Simulation summary

1. monoclinic Na2ZnGe2S6 (space group Cc), at T = 300 K: r2SCAN meta-GGA κ_L along a 0.59 W m⁻¹ K⁻¹, κ_L along b 0.76 W m⁻¹ K⁻¹, lattice thermal conductivity along the c axis 0.68 W m⁻¹ K⁻¹
2. TiAs2O7 (space group P21/c), at 600 K: r2SCAN meta-GGA lattice component of thermal conductivity (κ_l) 1.7 W m⁻¹ K⁻¹, isotopically pure κ_ph 1.7 W m⁻¹ K⁻¹, lattice thermal conductivity of a polycrystal with 100 nm grains 1.6 W m⁻¹ K⁻¹, lattice thermal diffusivity (D_lat) 0.65 mm²/s, constant-volume heat capacity 2.70 MJ/(m³ K), anharmonic phonon linewidth as a percentage of phonon frequency (weighted by heat capacity) 5.7
3. orthorhombic Ba2Y3Si2O8F5 (space group Pba2), at T = 300 K: r2SCAN meta-GGA κ_L along a 1.8 W m⁻¹ K⁻¹, κ_L along b 1.5 W m⁻¹ K⁻¹, lattice thermal conductivity along the c axis 1.3 W m⁻¹ K⁻¹
4. monoclinic Ca4SiN4 (space group P21/c), at T = 600 K: r2SCAN meta-GGA lattice component of thermal conductivity (κ_l) 2.0 W m⁻¹ K⁻¹, isotopically pure κ_ph 2.1 W m⁻¹ K⁻¹, lattice thermal conductivity of a polycrystal with 100 nm grains 1.8 W m⁻¹ K⁻¹, lattice thermal diffusivity (D_lat) 0.79 mm²/s, constant-volume heat capacity 2.59 MJ/(m³ K), anharmonic phonon linewidth as a percentage of phonon frequency (weighted by heat capacity) 4.1
5. monoclinic palladium diarsenide (PdAs2) (space group C2/c), at T = 300 K: r2SCAN meta-GGA κ_L along a 16 W m⁻¹ K⁻¹, κ_L along b 25 W m⁻¹ K⁻¹, lattice thermal conductivity along the c axis 29 W m⁻¹ K⁻¹
6. tetragonal Cu2InAlTe4 (space group I-42m), at T = 600 K: r2SCAN+rVV10 lattice component of thermal conductivity (κ_l) 3.8 W m⁻¹ K⁻¹, isotopically pure κ_ph 3.8 W m⁻¹ K⁻¹, lattice thermal conductivity of a polycrystal with 100 nm grains 2.0 W m⁻¹ K⁻¹, lattice thermal diffusivity (D_lat) 2.7 mm²/s, constant-volume heat capacity 1.44 MJ/(m³ K), anharmonic phonon linewidth as a percentage of phonon frequency (weighted by heat capacity) 3.4
7. tetragonal calcium manganese germanium garnet (Ca3Mn2Ge3O12) (space group I41/a), at T = 600 K: r2SCAN+U lattice component of thermal conductivity (κ_l) 2.1 W m⁻¹ K⁻¹, isotopically pure κ_ph 2.1 W m⁻¹ K⁻¹, lattice thermal conductivity of a polycrystal with 100 nm grains 1.9 W m⁻¹ K⁻¹, lattice thermal diffusivity (D_lat) 0.65 mm²/s, constant-volume heat capacity 3.25 MJ/(m³ K), anharmonic phonon linewidth as a percentage of phonon frequency (weighted by heat capacity) 4.5
8. tetragonal Cu2HgO4 (space group I41/a), at T = 600 K: r2SCAN meta-GGA κ_L along a 2.4 W m⁻¹ K⁻¹, κ_L along b 2.4 W m⁻¹ K⁻¹, lattice thermal conductivity along the c axis 3.6 W m⁻¹ K⁻¹
9. triclinic AgCr(PO4)2 (space group P-1), at T = 600 K: r2SCAN+U lattice component of thermal conductivity (κ_l) 3.0 W m⁻¹ K⁻¹, isotopically pure κ_ph 3.0 W m⁻¹ K⁻¹, lattice thermal conductivity of a polycrystal with 100 nm grains 2.6 W m⁻¹ K⁻¹, lattice thermal diffusivity (D_lat) 1.0 mm²/s, constant-volume heat capacity 2.96 MJ/(m³ K), anharmonic phonon linewidth as a percentage of phonon frequency (weighted by heat capacity) 3.6
10. ScPtBi (space group F-43m), at 600 K: r2SCAN meta-GGA lattice component of thermal conductivity (κ_l) 5.5 W m⁻¹ K⁻¹, isotopically pure κ_ph 5.5 W m⁻¹ K⁻¹, lattice thermal conductivity of a polycrystal with 100 nm grains 3.4 W m⁻¹ K⁻¹, lattice thermal diffusivity (D_lat) 3.0 mm²/s, constant-volume heat capacity 1.80 MJ/(m³ K), anharmonic phonon linewidth as a percentage of phonon frequency (weighted by heat capacity) 1.3
11. orthorhombic NaLi2AsO4 (space group Pmn21), at T = 600 K: r2SCAN meta-GGA κ_L along a 4.0 W m⁻¹ K⁻¹, κ_L along b 2.2 W m⁻¹ K⁻¹, lattice thermal conductivity along the c axis 2.6 W m⁻¹ K⁻¹
12. Fe3(BO3)F3 (space group P63/m), at 300 K: r2SCAN+U κ_L along a 3.7 W m⁻¹ K⁻¹, κ_L along b 3.7 W m⁻¹ K⁻¹, lattice thermal conductivity along the c axis 7.0 W m⁻¹ K⁻¹
13. half-Heusler HfNiSi, at T = 300 K: r2SCAN meta-GGA lattice component of thermal conductivity (κ_l) 29 W m⁻¹ K⁻¹, isotopically pure κ_ph 30 W m⁻¹ K⁻¹, lattice thermal conductivity of a polycrystal with 100 nm grains 8.8 W m⁻¹ K⁻¹, lattice thermal diffusivity (D_lat) 12 mm²/s, constant-volume heat capacity 2.34 MJ/(m³ K), anharmonic phonon linewidth as a percentage of phonon frequency (weighted by heat capacity) 0.47
14. monoclinic strontium orthosilicate, at T = 600 K: r2SCAN meta-GGA lattice component of thermal conductivity (κ_l) 1.2 W m⁻¹ K⁻¹, isotopically pure κ_ph 1.2 W m⁻¹ K⁻¹, lattice thermal conductivity of a polycrystal with 100 nm grains 1.1 W m⁻¹ K⁻¹, lattice thermal diffusivity (D_lat) 0.45 mm²/s, constant-volume heat capacity 2.69 MJ/(m³ K), anharmonic phonon linewidth as a percentage of phonon frequency (weighted by heat capacity) 7.1
15. orthorhombic iron monoboride (FeB) (space group Cmcm), at T = 300 K: r2SCAN meta-GGA (remark: metallic, and in good metals electrons carry most of the heat; the lattice part leaves out scattering by electrons, so may be too high) lattice component of thermal conductivity (κ_l) 64 W m⁻¹ K⁻¹, isotopically pure κ_ph 68 W m⁻¹ K⁻¹, lattice thermal conductivity of a polycrystal with 100 nm grains 30 W m⁻¹ K⁻¹, lattice thermal diffusivity (D_lat) 17 mm²/s, constant-volume heat capacity 3.68 MJ/(m³ K), anharmonic phonon linewidth as a percentage of phonon frequency (weighted by heat capacity) 0.62; vs experiment: FeB (Pnma): thermal conductivity = 12 W/(m K) (293 K)
16. BaLaAgS3 (space group Pnma), at 600 K: r2SCAN+rVV10 κ_L along a 0.67 W m⁻¹ K⁻¹, κ_L along b 1.2 W m⁻¹ K⁻¹, lattice thermal conductivity along the c axis 0.66 W m⁻¹ K⁻¹
17. monoclinic FeBAs2O6 (space group C2/c), at T = 300 K: r2SCAN+U+rVV10 κ_L along a 1.8 W m⁻¹ K⁻¹, κ_L along b 2.4 W m⁻¹ K⁻¹, lattice thermal conductivity along the c axis 6.0 W m⁻¹ K⁻¹
18. orthorhombic strontium scandate (SrSc2O4) (space group Cmcm), at T = 600 K: r2SCAN meta-GGA lattice component of thermal conductivity (κ_l) 4.3 W m⁻¹ K⁻¹, isotopically pure κ_ph 4.3 W m⁻¹ K⁻¹, lattice thermal conductivity of a polycrystal with 100 nm grains 3.5 W m⁻¹ K⁻¹, lattice thermal diffusivity (D_lat) 1.4 mm²/s, constant-volume heat capacity 3.10 MJ/(m³ K), anharmonic phonon linewidth as a percentage of phonon frequency (weighted by heat capacity) 4.5
19. orthorhombic trivanadium heptoxide (V3O7) (space group Pmmn), at T = 300 K: r2SCAN+U+rVV10 lattice component of thermal conductivity (κ_l) 7.4 W m⁻¹ K⁻¹, isotopically pure κ_ph 7.5 W m⁻¹ K⁻¹, lattice thermal conductivity of a polycrystal with 100 nm grains 5.1 W m⁻¹ K⁻¹, lattice thermal diffusivity (D_lat) 3.1 mm²/s, constant-volume heat capacity 2.44 MJ/(m³ K), anharmonic phonon linewidth as a percentage of phonon frequency (weighted by heat capacity) 1.8
20. rhombohedral gallium fluoride (GaF3) (space group R-3c), at T = 300 K: r2SCAN meta-GGA κ_L along a 10 W m⁻¹ K⁻¹, κ_L along b 10 W m⁻¹ K⁻¹, lattice thermal conductivity along the c axis 15 W m⁻¹ K⁻¹
21. trigonal Ag2GaAlO4 (space group P-3m1), at T = 300 K: r2SCAN meta-GGA lattice component of thermal conductivity (κ_l) 28 W m⁻¹ K⁻¹, isotopically pure κ_ph 28 W m⁻¹ K⁻¹, lattice thermal conductivity of a polycrystal with 100 nm grains 18 W m⁻¹ K⁻¹, lattice thermal diffusivity (D_lat) 10 mm²/s, constant-volume heat capacity 2.76 MJ/(m³ K), anharmonic phonon linewidth as a percentage of phonon frequency (weighted by heat capacity) 1.1
22. Ba2SiTe2Se2 (space group P21/m), at 600 K: r2SCAN+rVV10 κ_L along a 0.52 W m⁻¹ K⁻¹, κ_L along b 0.70 W m⁻¹ K⁻¹, lattice thermal conductivity along the c axis 0.57 W m⁻¹ K⁻¹
23. monoclinic BaIn2As2 (space group P2/m), at T = 300 K: r2SCAN+rVV10 lattice component of thermal conductivity (κ_l) 2.8 W m⁻¹ K⁻¹, isotopically pure κ_ph 2.8 W m⁻¹ K⁻¹, lattice thermal conductivity of a polycrystal with 100 nm grains 1.8 W m⁻¹ K⁻¹, lattice thermal diffusivity (D_lat) 2.0 mm²/s, constant-volume heat capacity 1.36 MJ/(m³ K), anharmonic phonon linewidth as a percentage of phonon frequency (weighted by heat capacity) 1.2
24. tetragonal B2CS (space group I-42d), at T = 600 K: r2SCAN meta-GGA lattice component of thermal conductivity (κ_l) 54 W m⁻¹ K⁻¹, isotopically pure κ_ph 58 W m⁻¹ K⁻¹, lattice thermal conductivity of a polycrystal with 100 nm grains 34 W m⁻¹ K⁻¹, lattice thermal diffusivity (D_lat) 14 mm²/s, constant-volume heat capacity 3.83 MJ/(m³ K), anharmonic phonon linewidth as a percentage of phonon frequency (weighted by heat capacity) 0.40